Computed values

Calculations on Nb2Mn2Al in C2/m with DFT-PBEsol yield a mass per unit volume of 7.67 g/cm3, a decomposition energy ΔE_d (compound minus competing phases) of 37 meV/atom and an electronic density of states at the Fermi level N(E_F) of 0.89 per eV per atom.
With DFT-r2SCAN, we obtain for NiTi6N7 in I4/mmm a largest atomic magnetic moment of 1.34 μ_B, a saturation magnetic polarisation J_s of 0.00 T, an absolute DOS spin polarization at E_F of 0.00 % and an energy by which FM order is favored over the best competing order of -219 meV per magnetic atom.
Calculations on Nb4VN6 in P-6c2 with DFT-PBEsol yield a shear modulus G of 178 GPa and an elastic modulus (E) of 441 GPa.
With DFT-r2SCAN, we obtain for Nb2CN in R-3m a volume per atom of 11.0 Å3/atom.
Calculations on TmWO3(PO4) in P21 with r2SCAN+rVV10 yield a heat of formation of -2.90 eV per atom.
With DFT-r2SCAN, we obtain for CuGe3 in Cmcm a volume per atom of 19.0 Å3/atom.
With r2SCAN+U, we obtain for SrTi3O4 in P-1 a heat of formation of -2.71 eV per atom.
With DFT-r2SCAN, we obtain for Ti4MnAl3 in P4/mmm a magnetic moment of 0.02 μ_B/atom.